Calculated properties

compound; space group; method; result
CdAlSbTe(11-20) surface; R3m, #160; band alignment in G0W0 (on r2SCAN's bands); "ionization energy (G0W0) 5.90 eV; EA (G0W0) 4.03 eV; CBM energy above the H⁺/H₂ redox level at pH 7 (G₀W₀) -0.01 eV; hole driving force for water oxidation (G0W0, pH 7) 0.65 eV; G₀W₀ minimum band-edge margin for overall water splitting at neutral pH on the lowest-energy surface -0.01 eV"
Ga2SnTe(110) surface; I-42d, #122; band alignment in G0W0 (on r2SCAN's bands); "ionization energy (G0W0) 5.09 eV; E_vac − E_CBM (G0W0, most stable face) 4.44 eV"